At the r²SCAN level, the TiSi2(001)/S/TiSi2(001) sandwich structure (C54 TiSi2, 6.8 S atoms per nm²) (listed from the bottom up, close-packed rows parallel, with a the shortest axis and c the longest) (remark: an idealized interface; a lower structure may exist) shows a mean Bader charge of the interlayer's S atoms of -1.28 e, a shortest S-Si distance of 2.17 Å and a shortest S-Ti distance of 2.43 Å.

At the r²SCAN level, the fcc Cu(111) / 7.5 S atoms per nm² / fcc Cu(111) junction (listed from the bottom up, close-packed rows parallel, the two leads twinned) (remark: an idealized interface; a lower structure may exist) shows a mean Bader charge of the interlayer's S atoms of -0.77 e and a shortest S-Cu distance of 2.29 Å.